Computed values

rev-vdW-DF2 run on dissociation SiH3Cl* → SiH2Cl* + H* on the mixed Ru/Si-terminated RuSi(110) surface (CsCl structure) precovered with 3.1 PF3 per nm², 0.97 nm² cell finished: Si-H distance in the transition state (breaking bond) = 3.24 Å, magnitude of the transition state's imaginary frequency (rigid slab) = 439 cm-1, net Bader charge on the adsorbate in the transition state = -0.21 e, zero-point correction to the forward barrier = -0.07 eV
rev-vdW-DF2 run on bond scission of adsorbed SiH2Br2 that gives SiHBr2* and H* on tungsten (110) (remark: it probably has a faster way to split; the saddle is mainly another motion than the bond's breaking; further bonds break past the saddle) finished: Si-H distance in the transition state (breaking bond) = 1.69 Å, magnitude of the transition state's imaginary frequency (rigid slab) = 70 cm-1, net Bader charge on the adsorbate in the transition state = -0.95 e, zero-point correction to the forward barrier = -0.06 eV
rev-vdW-DF2 run on H loss from SiH3Cl* to give SiH2Cl* and H* on the Si-terminated (10-12) facet of TaSi2 already carrying 11.8 Si adatoms per nm², 1.53 nm² cell finished: Si-H distance in the transition state (breaking bond) = 1.63 Å, magnitude of the transition state's imaginary frequency (rigid slab) = 281 cm-1, net Bader charge on the adsorbate in the transition state = -0.26 e, zero-point correction to the forward barrier = -0.07 eV
rev-vdW-DF2 run on step Si2H6* + Cl* -> SiH3SiH2* + HCl* on Si-terminated tetragonal MoSi2(112) at 4.8 Cl per nm² precoverage, 1.24 nm² cell (remark: the surface itself rearranges; the layer rearranges into a higher form than its reference, and a lower one may exist) finished: Si-H distance in the transition state (breaking bond) = 1.82 Å, H-Cl distance in the transition state (forming bond) = 1.68 Å, magnitude of the transition state's imaginary frequency (rigid slab) = 811 cm-1, net Bader charge on the adsorbate in the transition state = -0.24 e, zero-point correction to the forward barrier = -0.12 eV
rev-vdW-DF2 run on elementary step SiH3N(CH3)2(ads) → SiH2N(CH3)2(ads) + H(ads) on PF3-precovered (2.9 nm⁻²) δ-Ni2Si(100) with Ni termination, indexed in the b < a < c setting, 1.05 nm² cell (remark: the layer rearranges into a higher form than its reference, and a lower one may exist) finished: Si-H distance in the transition state (breaking bond) = 2.02 Å, magnitude of the transition state's imaginary frequency (rigid slab) = 323 cm-1, net Bader charge on the adsorbate in the transition state = 0.22 e, zero-point correction to the forward barrier = -0.09 eV
rev-vdW-DF2 run on elementary step SiHCl3* → SiCl3* + H* on the Si termination of tetragonal WSi2(112) at 14.5 nm⁻² F precoverage, 1.24 nm² cell (remark: the layer has a lower arrangement that the search missed; the surface itself rearranges; counts from the reactant's rearranged layer; may include a further rebuilding of the surface; the barrier may be too low, as DFT didn't follow the whole path) finished: Si-H distance in the transition state (breaking bond) = 2.45 Å, magnitude of the transition state's imaginary frequency (rigid slab) = 819 cm-1, net Bader charge on the adsorbate in the transition state = -0.23 e, zero-point correction to the forward barrier = -0.10 eV
rev-vdW-DF2 run on surface reaction Si3H8(ads) → SiH3SiHSiH3(ads) + H(ads) on Ni/Si-terminated NiSi(111) initially covered with CO at 8.6 per nm², 1.16 nm² cell (remark: the barrier may be too high, as the path starts above the reactants' lowest state; the surface itself rearranges; the layer rearranges into a higher form than its reference, and a lower one may exist) finished: Si-H distance in the transition state (breaking bond) = 1.72 Å, magnitude of the transition state's imaginary frequency (rigid slab) = 136 cm-1, net Bader charge on the adsorbate in the transition state = -0.05 e, zero-point correction to the forward barrier = -0.04 eV
rev-vdW-DF2 run on decomposition of adsorbed SiH4 to adsorbed SiH3 and adsorbed H on silicon-terminated C54 TiSi2(111) with 15.4 preadsorbed fluorine atoms per square nanometer, 1.36 nm² cell (remark: the layer has a lower arrangement that the search missed; the surface itself rearranges; counts from the reactant's rearranged layer; may include a further rebuilding of the surface; the barrier may be too low, as DFT didn't follow the whole path) finished: Si-H distance in the transition state (breaking bond) = 1.93 Å, magnitude of the transition state's imaginary frequency (rigid slab) = 349 cm-1, net Bader charge on the adsorbate in the transition state = -0.19 e, zero-point correction to the forward barrier = -0.02 eV